DFT results

With r²SCAN+rVV10, we obtain for P21/m HfS3(001) on Fd-3m C(110) a smallest cross-interface atomic separation of 1.84 Å. With r²SCAN+rVV10, we obtain for the BiI₃(0001) (R3̄)/Si(111) (Fd3̄m) interface a smallest cross-interface atomic separation of 2.51 Å. With r²SCAN+rVV10, we obtain for the Nb₂AlC(101̄0) (P6₃/mmc)/LiF(100) (Fm3̄m) interface a smallest cross-interface atomic separation of 2.37 Å and an interface dipole of 1.74 eV. With r²SCAN+rVV10, we obtain for the Ni₂Si(001) (Pnma)/ZrCoBi(110) (F4̄3m) interface a smallest cross-interface atomic separation of 2.30 Å and an interface dipole of 0.757 eV. Calculations on the HoAs(100) (Fm3̄m)/InGaP₂(001) (P4̄m2) [zincblende (100)] interface, lattice match 4 with r²SCAN+rVV10 yield a smallest cross-interface atomic separation of 2.47 Å and an interface dipole of -0.565 eV. Calculations on the In(110) (I4/mmm)/MgTiO₃(011̄2) (R3̄) interface, lattice match 3 with r²SCAN+rVV10 yield a smallest cross-interface atomic separation of 2.23 Å and an interface dipole of 0.553 eV. With r²SCAN+rVV10, we obtain for the C(0001) (P6₃/mmc)/GeO₂(100) (P4₂/mnm) interface a smallest cross-interface atomic separation of 3.17 Å and an interface dipole of -1.51 eV. Calculations on the MoP(101̄0) (P6̄m2)/Sc₂O₃(100) (Ia3̄) interface with r²SCAN+rVV10 yield a smallest cross-interface atomic separation of 1.59 Å and an interface dipole of 1.25 eV. With r²SCAN+rVV10, we obtain for the Cd(0001) (P6₃/mmc)/RbLaSe₂(0001) (R3̄m) interface a smallest cross-interface atomic separation of 3.50 Å and an interface dipole of 1.55 eV. Calculations on P63/mmc Re(10-10) on P42/mnm TiO2(101) with r²SCAN+rVV10 yield a smallest cross-interface atomic separation of 1.96 Å and an interface dipole of -0.00209 eV. With r²SCAN+rVV10, we obtain for P-3m1 TiTe2(0001) on Fm-3m Xe(111) a smallest cross-interface atomic separation of 4.15 Å and an interface dipole of 0.120 eV. Calculations on the CdCN₂(011̄2) (R3̄m)/Si(100) (Fd3̄m) interface, lattice match 2 with r²SCAN+rVV10 yield a smallest cross-interface atomic separation of 1.76 Å and an interface dipole of -0.650 eV. Calculations on the KLaS₂(101̄4) (R3̄m)/Si(100) (Fd3̄m) interface with r²SCAN+rVV10 yield a smallest cross-interface atomic separation of 2.21 Å and an interface dipole of -1.44 eV. With r²SCAN+rVV10, we obtain for the Fe(110) (Im3̄m)/TeO₃(123̄2) (R3̄c) interface a smallest cross-interface atomic separation of 1.85 Å and an interface dipole of -2.09 eV. Calculations on the CuAl₂(101) (I4/mcm)/LaAsTe(001) (Pnma) interface with r²SCAN+rVV10 yield a smallest cross-interface atomic separation of 2.62 Å and an interface dipole of 0.769 eV. Calculations on the NbN(101̄0) (P6̄m2)/LaVO₄(011) (P2₁/c) interface with r²SCAN+rVV10 yield a smallest cross-interface atomic separation of 2.18 Å and an interface dipole of 0.466 eV. Calculations on the Pt₂B(0001) (P6₃/mmc)/Sm₂O₂Se(011̄1) (P3̄m1) interface with r²SCAN+rVV10 yield a smallest cross-interface atomic separation of 2.06 Å and an interface dipole of 1.50 eV. With r²SCAN+rVV10, we obtain for the NbSe₂(0001) (P6₃/mmc)/CeO₂(111) (Fm3̄m) interface a smallest cross-interface atomic separation of 3.03 Å and an interface dipole of 0.140 eV. Calculations on the MnIr(110) (P4/mmm)/RbNdO₂(101̄4) (R3̄m) interface with r²SCAN+rVV10 yield a smallest cross-interface atomic separation of 1.94 Å and an interface dipole of 3.07 eV. Calculations on R-3c LaCuO3(10-14) on Pm-3m SrTiO3(110) with r²SCAN+rVV10 yield a smallest cross-interface atomic separation of 1.92 Å and an interface dipole of 0.0685 eV. With r²SCAN+rVV10, we obtain for the TaO₂(110) (P4₂/mnm)/CaSO₄(010) (Cmcm) interface a smallest cross-interface atomic separation of 2.15 Å and an interface dipole of 1.07 eV. Calculations on the C(111) (Fd3̄m)/MgTiO₃(0001) (R3̄) interface with r²SCAN+rVV10 yield a smallest cross-interface atomic separation of 2.16 Å. With r²SCAN+rVV10, we obtain for the NbN(100) (Fm3̄m)/Rb₂P₃(011) (Fmmm) interface a smallest cross-interface atomic separation of 2.65 Å and an interface dipole of 1.10 eV. With r²SCAN+rVV10, we obtain for the Co₂Si(001) (Pnma)/SiO₂(100) (I4̄2d) interface a smallest cross-interface atomic separation of 1.71 Å.